Formula; Symmetry; experiment; Theory; Remark; Heat of formation [eV per atom]
TiSi; Cmcm; TiSi (orthorhombic, Pnma): formation enthalpy -39.2 kcal/mol; HSE06; doubtful: it includes the strain energy of another functional's geometry; -0.82
RbNa2LaI6; No. 146; -; WC; -; -1.69
CoPtGe; No. 216; -; PBEsol; -; -0.20
LaLuIr4B4N2; No. 65; -; r2SCAN-L; -; -0.93
ZrAuCu2; Pmm2; -; PET-MAD-S 1.6 (machine-learned potential); doubtful: it relaxed to a cell whose proportions differ from the given one's by over 8%; -0.18
TaMoPd10; No. 12; -; HSE06; -; -0.32
HfPt2Se5Te; No. 8; -; rVV10; -; -0.58
Ti2Pd3; No. 12; -; r2SCAN+D3(BJ); doubtful: it includes the strain energy of another functional's geometry; -0.60